Calculated properties

crystal; symmetry; case; observed; theory; result
wurtzite InAs; P63mc; (10-10) surface, 3.7 Å film; InAs (phase not stated): electron affinity = 4.9 eV (vacuum-cleaved surface); PBEsol+D3; E_vac − E_CBM 3.5 eV
D019 Mg₃Sn; -; -; -; LDA; ΔHf -0.1 eV atom⁻¹
TiMoN2O2; C2/m; (001) surface, 6.3 Å film; -; r2SCAN; E_vac − E_CBM 4.9 eV
As2 Cd2 Eu1; P-3m1, #164; (0001) surface plane, 7.1 Å film; -; PBEsol; surface formation energy 0.5 J/m^2
Co3 Ru1; P6₃/mmc, #194; Pd_Ru center, 1 in 6; -; PBEsol; substitution energy 0.2 eV
ordered Hf₀.₅Zr₀.₅Si; P2₁/m, #11; -; -; PBE; "a 5.286 Å; unit-cell parameter b 3.800 Å; unit-cell parameter c 6.960 Å; density 7.741 g cm⁻³; average nearest-neighbor distance 2.603 Å; cell angle beta (conventional cell) 90.14 °"
Sc2VN3; P-3m1; -; -; PET-OMat-S (machine-learned potential); "Hill-averaged shear modulus GH 166.1 GPa; E_VRH 396.7 GPa; stiffness matrix element C11 426.9 GPa; stiffness matrix element C12 109.6 GPa; stiffness matrix element C13 103.9 GPa; stiffness matrix element C33 456.2 GPa"
Zr3Si3N8; R3; neutral Si vacancy, 28-atom cell, from the pure elements; -; PBEsol; defect formation energy 6.7 eV
GeSe₂ (germanium diselenide); -; Sb_Ge center in a sheet, 1 in 12; -; PBE; vacuum work function 5.6 eV
Ba2CoWO6; Fm-3m; neutral Co interstitial, 30-atom cell; -; r2SCAN+rVV10; "total spin moment ms of the cell 7.984 Bohr magnetons; maximum spin magnetic moment on a single atom 2.585 Bohr magnetons"
Al2 Ga1 P3; P3m1, #156; Cd_Ga center, 1 in 4; -; r2SCAN; substitution energy 1.7 eV
TiSiO₄ (titanium orthosilicate); P2, #3; -; -; PBE; "a 5.921 Å; unit-cell parameter b 5.408 Å; unit-cell parameter c 9.377 Å"